a-SiO<sub>2</sub> functionalized with OH at 4.1 groups/nm², F atom (bonded to Si of the surface; accepting an H bond from O) of reacted XeF2 (split into FXe (on O) and F (on Si)), coverage 0.69 per nm²; r²SCAN ΔSCF on r²SCAN+rVV10 geometries (remark: its lab check passed, but had no case like this; one small patch, and a learned potential made the glass; the surface is metastable, as it has a lower form; other products may be lower); binding energy E<sub>b</sub> of the fluorine 1s level with respect to the vacuum level of the surface without adsorbates (calibrated to one measured line) 693.06 eV
amorphous InGaZnO4 (cooled at 270 K/ps), O atom (neighbours Zn at 1.92 Å (which has 4 O), Zn at 1.95 Å (4 O), Zn at 1.99 Å (4 O), Zn at 2.03 Å (4 O); 3.13 Å from the defect) at an O vacancy (charge +2; the missing O was bonded to 2 In and 2 Zn; nearest metals In at 2.2 Å, In at 2.4 Å, Zn at 2.7 Å, Zn at 2.9 Å and Zn at 3.1 Å); r²SCAN (remark: such values missed their lab check; a learned potential made the glass); ¹⁷O quadrupolar coupling constant C_Q 1.02 MHz; quadrupole asymmetry parameter η 0.56
CH<sub>2</sub>CN adsorbed on the Co(0001) surface; optB88-vdW//rev-vdW-DF2 (remark: the same calculation in rev-vdW-DF2 missed its lab check); formation energy referenced to gas-phase CH<sub>4</sub>, NH<sub>3</sub> and H<sub>2</sub> 2.60 eV
wurtzite AlN with 8.33% Lu on the cation sublattice, (0001) film at +1% biaxial strain, one quasi-random Al44Lu4N48 cell, single domain; LDA (remark: not checked against measurements); elastic stiffness C<sub>11</sub> 345 GPa; elastic stiffness C<sub>12</sub> 134 GPa; elastic stiffness C<sub>13</sub> 120 GPa; elastic stiffness C<sub>33</sub> 290 GPa; elastic stiffness C<sub>44</sub> 112 GPa
bare monoclinic ZrO2(-111), surface O atom (bonded to 3 Zr, and to Hf of the adsorbate; 0.3 Å below the adsorbate-free surface's top heavy atom) beside intact adsorbed HfCp(NMe2)3, coverage 0.75 per nm²; r²SCAN ΔSCF on r²SCAN+rVV10 geometries (remark: its lab check passed, but had no case like this); binding energy E<sub>b</sub> of the oxygen 1s level with respect to the vacuum level of the surface without adsorbates (calibrated to one measured line) 534.94 eV; O 1s binding energy shift relative to the substrate peak -0.20 eV; initial-state term of ΔE<sub>B</sub>(O 1s) relative to the substrate line -0.11 eV; final-state contribution to the O 1s core-level shift relative to the substrate peak -0.09 eV
Mo(PF<sub>2</sub>)(PF<sub>3</sub>)<sub>3</sub> adsorbed on the Mo(110) surface; rev-vdW-DF2; shortest bond from adsorbate Mo to surface Mo 2.68 angstrom; nearest surface Mo distance from adsorbate P 2.37 angstrom; nearest surface Mo distance from adsorbate F 2.32 angstrom; longest intra-adsorbate Mo-P bond length 2.42 angstrom; longest intra-adsorbate F-P bond length 1.72 angstrom
H-terminated Si(100)-(2×1) (one H per dimer atom), band of the skeletal bend at CH bonded to two C and Hf (mixed with the skeletal bend at Hf bonded to five C, two N and Si; bend of CH bonded to two C and Hf; 2 modes per cell) at the reacting site after the step Si-H* + HfCp(NMe2)3 → Si-Hf(C5H5)(NMe2)2* + HNMe2, 1.2 nm² cell; r²SCAN+rVV10 (remark: the product may have lower forms); intensity-weighted average harmonic wavenumber 859 cm-1
monoclinic hafnia, N in an interstitial position paired with H in an interstitial position, net spin 1 μB at charge +1 and 0 μB at charge 0, in a metastable form at charge 0; DD-r²SCAN (remark: one charge is never the lowest (negative U); the host also self-traps holes; such values missed their lab check); vertical emission energy for recombination of a valence band hole with the defect in charge state 0 1.15 eV; vertical photoionization energy for hole emission from charge state +1 4.19 eV
clean Ru(0001) surface, (cyclopentadienyl)tris(dimethylamido)hafnium adsorbed on a full inhibitor layer of trimethylamine (bound by NMe3 → C3H8N* + ½ H2; 3.2 per nm²), less one molecule per cell,, 1.57 nm² cell; r²SCAN+rVV10 (remark: not checked against measurements); adsorption energy of the intact molecule, negative when bound -1.07 eV
adsorbed CNC(CH3)NCHO on Ir(111); optB88-vdW//rev-vdW-DF2 (remark: the same calculation in rev-vdW-DF2 missed its lab check); E<sub>form</sub> using CH<sub>4</sub>, NH<sub>3</sub>, H<sub>2</sub>O and H<sub>2</sub> gases as references 4.51 eV